Simulation summary

Task: estimate the PBEsol result for Al2ZnGeN4 (Pm).
Answer: mean distance between the germanium site and the 4 closest atoms 1.879 angstrom

Task: estimate the PBE result for ZnCdMgO3 (Imm2) (uniaxially strained by +3% along [100], zero transverse strain) (remark: doubtful).
Answer: static dielectric constant ε_0 10.5